Q: What does DFT (PBEsol) give for Mg<sub>2</sub>GeO<sub>2</sub>Se<sub>2</sub> [Cm, monoclinic]?
A: The lattice constant a is 10.84 Å, the lattice constant b is 9.210 Å, the lattice constant c is 5.604 Å, the density is 3.696 g/cm³, the mean distance to the nearest neighbour is 2.001 Å and the β of the conventional cell is 91.80 °.